compound  space group  system  theory  remark  result
Co4 Pt1 Zn4  Cm  -  DFT-LDA  -  density of states N(E) averaged over approximately E_F ± 0.4 eV 1.058 states/eV per atom; DOS spin polarization near E_F -62.85 %; largest atomic spin magnetic moment 1.330 μB
HfNb2Ti3C6  C2/m  -  HSE  -  density of states N(E) averaged over approximately E_F ± 0.4 eV 0.217 states/eV per atom
Ge1 Ti1 V1  I4/mmm  neutral interstitial N (N_i), 30-atom cell  HISS  -  density of states N(E) averaged over approximately E_F ± 0.4 eV 0.354 states/eV per atom
Ga1 Sb1 Se2 Te1  P3m1  -  r2SCAN-L  -  density of states N(E) averaged over approximately E_F ± 0.4 eV 0.151 states/eV per atom
Hf4FePt  P4/mcc  Os substituting for Fe, 1 in 4  TM  -  density of states N(E) averaged over approximately E_F ± 0.4 eV 1.035 states/eV per atom
Ge1 La8 S3 Se4  R-3m  neutral Se vacancy (V_Se) (site 1 of 2), 32-atom cell  GGA-PBEsol  -  density of states N(E) averaged over approximately E_F ± 0.4 eV 0.564 states/eV per atom
Mo1 S8 Ti2 W1  Pmm2  neutral S vacancy (V_S) (next to 2 Mo and 1 Ti), 24-atom cell  r2SCAN+D3(BJ)  -  density of states N(E) averaged over approximately E_F ± 0.4 eV 0.414 states/eV per atom
V8Ga2C3N3  P-3m1  Fe substituting for Ga, 25% Fe  GGA-PBEsol  -  density of states N(E) averaged over approximately E_F ± 0.4 eV 0.627 states/eV per atom; DOS spin polarization near E_F -1.81 %; M_tot per cell 1.335 μB; largest atomic spin magnetic moment 1.647 μB
Sc4RhNi2Zn  R-3m  Ag substituting for Rh, 1 in 4  AM05  -  density of states N(E) averaged over approximately E_F ± 0.4 eV 0.731 states/eV per atom
Au1 Cu1 Zr1  P-6m2  Li on the Cu site (Li_Cu), 1 in 12  r²SCAN  -  density of states N(E) averaged over approximately E_F ± 0.4 eV 0.602 states/eV per atom
Mo2AlN  P63/mmc  neutral Al-on-Mo antisite, 32-atom cell  r²SCAN  -  density of states N(E) averaged over approximately E_F ± 0.4 eV 0.544 states/eV per atom
Co3 Cu2 Ni1  Pm  -  r²SCAN  -  density of states N(E) averaged over approximately E_F ± 0.4 eV 0.817 states/eV per atom; DOS spin polarization near E_F -66.51 %; arithmetic mean of the Voigt and Reuss shear moduli 70.10 GPa; aggregate Young's modulus Y (VRH) 186.6 GPa; largest atomic spin magnetic moment 1.998 μB; Poisson's ratio (Voigt–Reuss–Hill average) 0.331
Ba5 In2 Sn1  Fmmm  -  HISS  -  density of states N(E) averaged over approximately E_F ± 0.4 eV 0.816 states/eV per atom
perovskite Ti3AlC  -  As on the Al site (As_Al), 25% As  N12  -  density of states N(E) averaged over approximately E_F ± 0.4 eV 0.720 states/eV per atom
S6 Sn3 Te2 Ti1  P3m1  -  HISS  -  density of states N(E) averaged over approximately E_F ± 0.4 eV 0.126 states/eV per atom
ordered Sn0.5Ge0.5Se2  -  Sb on the Sn site (Sb_Sn) in a sheet, 16.7% Sb  GGA-PBEsol  -  density of states N(E) averaged over approximately E_F ± 0.4 eV 0.217 states/eV per atom
Cu2 Fe2 La3 Si4  Immm  -  HSE  -  density of states N(E) averaged over approximately E_F ± 0.4 eV 0.479 states/eV per atom
Ni1 Si2 Ti1 V2  R-3m  neutral Ti vacancy (Vac_Ti), 24-atom cell  optB88-vdW  -  density of states N(E) averaged over approximately E_F ± 0.4 eV 1.204 states/eV per atom
α-NbPd3  -  Ti on the Pd site (Ti_Pd) (site 2 of 2), 1 in 27  HSE  -  density of states N(E) averaged over approximately E_F ± 0.4 eV 0.485 states/eV per atom
Ge4 Ir1 Rh1  Fddd  -  DFT-LDA  -  density of states N(E) averaged over approximately E_F ± 0.4 eV 0.401 states/eV per atom
Al1 Ga3 N2 Sb2  P1  -  HSE  -  density of states N(E) averaged over approximately E_F ± 0.4 eV 0.124 states/eV per atom
Al1 Ni2 Si3 Ta1 Ti1  Pmm2  -  GGA-PBEsol  -  density of states N(E) averaged over approximately E_F ± 0.4 eV 0.591 states/eV per atom; arithmetic mean of the Voigt and Reuss shear moduli 85.39 GPa; aggregate Young's modulus Y (VRH) 219.7 GPa; highest phonon frequency at q = 0 for the cell used in the calculation 410.2 cm⁻¹; Poisson's ratio (Voigt–Reuss–Hill average) 0.286; isotropic aggregate V_P 6.326 km s⁻¹
TiW7  Im-3m  Mg substituting for Ti, 1 in 4  HSE  -  density of states N(E) averaged over approximately E_F ± 0.4 eV 0.458 states/eV per atom
Mg15 Sc1  P-6m2  Li on the Mg site (Li_Mg) (site 3 of 5), 1 in 45  DFT-LDA  -  density of states N(E) averaged over approximately E_F ± 0.4 eV 0.504 states/eV per atom
C15 YbFe2  Fd-3m  -  GGA-PBEsol  doubtful  density of states N(E) averaged over approximately E_F ± 0.4 eV 1.071 states/eV per atom
Al6 Cu1 Ir1  P4/mmm  -  HSE  -  density of states N(E) averaged over approximately E_F ± 0.4 eV 0.335 states/eV per atom
Y8CSe3S4  R-3m  neutral Se vacancy, 32-atom cell  r²SCAN  -  density of states N(E) averaged over approximately E_F ± 0.4 eV 0.350 states/eV per atom
As4 Rh6 Sr1  P-6m2  Sn on the As site (Sn_As) (9-fold site), 1 in 12  HSE  -  density of states N(E) averaged over approximately E_F ± 0.4 eV 0.360 states/eV per atom
L12 Fe3Pd  Pm-3m  -  r²SCAN  -  density of states N(E) averaged over approximately E_F ± 0.4 eV 0.888 states/eV per atom; DOS spin polarization near E_F -72.16 %; largest atomic spin magnetic moment 3.076 μB; orbital magnetic moment of the most magnetic element 0.045 μB
Cr4 V1 W3  P4/mmm  Ti on the vanadium site (Ti_V), 1 in 4  r²SCAN  -  density of states N(E) averaged over approximately E_F ± 0.4 eV 0.566 states/eV per atom
As1 C1 Nb1 Ti1  P63mc  neutral Nb vacancy (V_Nb), 32-atom cell  r²SCAN  -  density of states N(E) averaged over approximately E_F ± 0.4 eV 0.401 states/eV per atom
Au8 Ba3 Sn3  P-1  Al on the Sn site (Al_Sn) (5-fold site), 1 in 6  DFT-LDA  -  density of states N(E) averaged over approximately E_F ± 0.4 eV 0.412 states/eV per atom